Within PBEsol, LuLiO$_{2}$ (P6$_{3}$/mmc) is found to have a mean electronic relative permittivity of 3.609, a long-wavelength refractive index (mean over directions) of 1.900 and a birefringence (extraordinary less ordinary index) of -0.263.
Na$_{4}$GaICl$_{4}$ (C2/m) was studied in PBEsol, where its mean electronic relative permittivity equals 3.269 and its long-wavelength refractive index (mean over directions) equals 1.808.
In2Ge2O7 (Fd-3m) was studied in r2SCAN, where its mean electronic relative permittivity equals 4.295, its long-wavelength refractive index (mean over directions) equals 2.072 and its birefringence (extraordinary less ordinary index) equals 0.000.
Within PBEsol, ordered Rb$_{0.5}$Cs$_{0.5}$Ag$_{2}$P (I-4m2) (remark: doubtful) is found to have a mean electronic relative permittivity of 8.619 and a long-wavelength refractive index (mean over directions) of 2.936.
Ba4MgSe5 (R-3m) was studied in r2SCAN+D3(BJ), where its mean electronic relative permittivity equals 5.144, its long-wavelength refractive index (mean over directions) equals 2.268 and its birefringence (extraordinary less ordinary index) equals 0.004.
Within PBEsol, Bi$_{2}$OSe$_{2}$ (Cmc2$_{1}$) (remark: doubtful) is found to have a mean electronic relative permittivity of 15.16 and a long-wavelength refractive index (mean over directions) of 3.894.
Within r2SCAN, KBrCl2 (P63/mmc) is found to have a mean electronic relative permittivity of 2.509, a long-wavelength refractive index (mean over directions) of 1.584 and a birefringence (extraordinary less ordinary index) of 0.546.
Rb2I2BrCl3 (R3m) was studied in PBEsol, where its mean electronic relative permittivity equals 3.594, its long-wavelength refractive index (mean over directions) equals 1.896 and its birefringence (extraordinary less ordinary index) equals 0.531.
Within AK13, Cs$_{2}$HgPbS$_{4}$ (C2) is found to have a mean electronic relative permittivity of 4.454 and a long-wavelength refractive index (mean over directions) of 2.111.
zinc metavanadate (Amm2) (-1% biaxial strain in the (001) plane) was studied in EV93, where its mean electronic relative permittivity equals 3.958 and its long-wavelength refractive index (mean over directions) equals 1.989.
Sr4SnTe5 (I4/mmm) (-1.5% uniaxial strain along [001]) was studied in PBEsol (remark: doubtful), where its mean electronic relative permittivity equals 10.68 and its long-wavelength refractive index (mean over directions) equals 3.267.
Ca$_{2}$Y$_{2}$AgAuTe$_{6}$ (Amm2) (+1% biaxial strain in the (001) plane) was studied in r2SCAN (remark: doubtful), where its mean electronic relative permittivity equals 8.870 and its long-wavelength refractive index (mean over directions) equals 2.978.
ordered Ba$_{0.5}$Sr$_{1.5}$BiInS$_{5}$ (Cm) was studied in PBEsol, where its mean electronic relative permittivity equals 7.465 and its long-wavelength refractive index (mean over directions) equals 2.732.
Within PBEsol, LiO$_{2}$Cl (Cmcm) is found to have a mean electronic relative permittivity of 2.709 and a long-wavelength refractive index (mean over directions) of 1.646.
Within PBEsol, ordered Cs$_{0.25}$Rb$_{0.75}$PbBr$_{3}$ (Pm) is found to have a mean electronic relative permittivity of 4.128 and a long-wavelength refractive index (mean over directions) of 2.032.
Within PBEsol, Mg3Zn3S2Se2Te2 (P1) is found to have a mean electronic relative permittivity of 6.169 and a long-wavelength refractive index (mean over directions) of 2.484.
Fr$_{2}$LuInI$_{6}$ (Fm-3m) was studied in HLE16, where its mean electronic relative permittivity equals 3.208, its long-wavelength refractive index (mean over directions) equals 1.791 and its birefringence (extraordinary less ordinary index) equals 0.000.
InGa$_{6}$P$_{7}$ (R3m) (at 2 GPa) was studied in PBEsol (remark: doubtful), where its mean electronic relative permittivity equals 10.63 and its long-wavelength refractive index (mean over directions) equals 3.260.
Within AK13, Ba2AgN (R3m, #160) (remark: doubtful) is found to have a mean electronic relative permittivity of 10.10 and a long-wavelength refractive index (mean over directions) of 3.178.
Within r2SCAN, KSnSeS$_{2}$ (P1) is found to have a mean electronic relative permittivity of 5.052 and a long-wavelength refractive index (mean over directions) of 2.248.
Within PBEsol, ordered Sc$_{0.5}$In$_{0.5}$N (P-3m1) (remark: doubtful) is found to have a mean electronic relative permittivity of 10.22 and a long-wavelength refractive index (mean over directions) of 3.197.
Within PBEsol, Zn$_{2}$PtO$_{4}$ (Cmmm) (remark: doubtful) is found to have a mean electronic relative permittivity of 5.450 and a long-wavelength refractive index (mean over directions) of 2.334.
Within PBEsol, ordered Mg$_{0.25}$Cd$_{0.5}$Hg$_{0.25}$S (I-42m) (-0.5% biaxial strain in the (001) plane) (remark: doubtful) is found to have a mean electronic relative permittivity of 6.308 and a long-wavelength refractive index (mean over directions) of 2.511.
Within PBEsol, Ti2PtNiGe2 (R3m) (+1% uniaxial strain along [0001]) (remark: doubtful) is found to have a mean electronic relative permittivity of 21.02 and a long-wavelength refractive index (mean over directions) of 4.585.